Computed values

* SnZn$_2$SiO$_6$ (R3): PBE harmonic mean of the directional hole effective masses 2.148 m₀
* Al3InP4 (P-43m), +1% biaxial strain in the (001) plane: PBE harmonic mean of the directional hole effective masses 0.347 m₀
* PtSnS$_4$, atomically thin sheet, uniaxially strained by +1% along a shortest lattice vector: BLYP harmonic mean of the directional hole effective masses 0.556 m₀, E(ε) − E(0) 0.823 meV per atom, σ$_{2D}$ (uniaxial, tensile positive) 0.736 N/m
* Al$_2$InP$_2$As (P3m1), sheared by +2.25% between the [1-100] and [11-20] axes: PBE+D3(BJ) harmonic mean of the directional hole effective masses 0.217 m₀
* c-trizirconium tetranitride: GLLB-SC harmonic mean of the directional hole effective masses 0.650 m₀
* Al2SbAs (P-4m2): LDA harmonic mean of the directional hole effective masses 0.192 m₀, G$_{VRH}$ 35.13 GPa, Young's modulus (Voigt–Reuss–Hill average) 89.16 GPa, C$_{11}$ 118.4 GPa, C$_{12}$ 26.40 GPa
* ZnMgO$_2$ (Cm): GLLB-SC harmonic mean of the directional hole effective masses 1.201 m₀
* La$_2$SO$_6$ (C2/c): PBE harmonic mean of the directional hole effective masses 3.229 m₀
* ZnN2O6 (Pa-3): PBEsol harmonic mean of the directional hole effective masses 3.402 m₀
* zinc silicon nitride (P2$_1$/c), ε$_{biax}$ = -1% in the (001) plane: LDA (remark: doubtful) harmonic mean of the directional hole effective masses 1.720 m₀
* Al$_5$InSb$_6$ (Pmm2): PBE harmonic mean of the directional hole effective masses 0.175 m₀
* Mg$_5$Se$_4$Te (I-4m2): r2SCAN harmonic mean of the directional hole effective masses 0.725 m₀
* Ge$_2$CO$_6$ (C2), sheared by +3% between the [010] and [100] axes: r2SCAN harmonic mean of the directional hole effective masses 3.570 m₀
* HfSi$_2$GeO$_8$ (Pm): PBEsol harmonic mean of the directional hole effective masses 5.695 m₀, G$_{VRH}$ 32.68 GPa, Young's modulus (Voigt–Reuss–Hill average) 70.90 GPa, VRH Poisson's ratio 0.085, longitudinal sound velocity v$_l$ (polycrystalline) 4.079 km/s
* Ga$_2$PAs (Pm), ε$_{biax}$ = +2.4% in the (010) plane: GLLB-SC harmonic mean of the directional hole effective masses 0.175 m₀
* 14H-carborundum, +1.6% [1-100] uniaxial strain, lateral dimensions fixed: GFN1-xTB (tight binding) harmonic mean of the directional hole effective masses 0.886 m₀; vs measured: SiC (6H, P63mc): hole mass = 1 m_e (p-type, Hall measurements)
* Ti$_2$SrCaO$_6$ (P4/mmm): PBE (remark: doubtful) harmonic mean of the directional hole effective masses 1.173 m₀
* Bi2FeAlO6 (Pmm2), +1% biaxial strain in the (001) plane: r2SCAN+rVV10 (remark: not the ground state; doubtful) harmonic mean of the directional hole effective masses 2.834 m₀
* CdZn4Te5 (I-4m2), +1% uniaxial strain along [001]: LDA harmonic mean of the directional hole effective masses 0.170 m₀, E(ε) − E(0) 0.343 meV per atom, uniaxial stress σ (positive in tension) 0.421 GPa
* AlSc$_5$N$_6$ (C2/m): r2SCAN harmonic mean of the directional hole effective masses 0.359 m₀
* phenacite-type trigermanium tetranitride: PBE (remark: doubtful) harmonic mean of the directional hole effective masses 7.090 m₀
* Mg$_4$PBr$_5$ (P-62m): PBE harmonic mean of the directional hole effective masses 1.605 m₀, G$_{VRH}$ 10.26 GPa, Young's modulus (Voigt–Reuss–Hill average) 27.41 GPa, C$_{11}$ 37.67 GPa, C$_{12}$ 29.40 GPa
* W$_2$NaK$_3$O$_6$ (P-3): MS2 harmonic mean of the directional hole effective masses 3.115 m₀
* SnZrPb$_2$O$_6$ (Pmm2), ε$_{biax}$ = +2.4% in the (010) plane: PBEsol harmonic mean of the directional hole effective masses 0.623 m₀, average in-plane stress (tensile positive) 5.365 GPa